crystal; case; method; out-of-plane kinetic energy of the fluorine atom at 6.6 fs [eV]; out-of-plane kinetic energy of the fluorine atom at 13.12 fs [eV]; out-of-plane kinetic energy of the fluorine atom at 20.9 fs [eV]; out-of-plane kinetic energy of the fluorine atom at 30.24 fs [eV]; out-of-plane kinetic energy of the fluorine atom at 41.29 fs [eV]; out-of-plane kinetic energy of the fluorine atom at 53.9 fs [eV]
fluorinated α-Al2O3(0001), with 15.3 bridging F per nm²; recoil ejection of F from the surface, kick 25° from the outward normal at a random open azimuth to the F atom, which has 2 F-Al bonds to the surface and is outermost, 1.37 nm² cell at 0 K, one trajectory after a recoil of 9.549 eV; r2SCAN molecular dynamics; 6.44; 4.69; 3.33; 2.33; 1.71; 1.37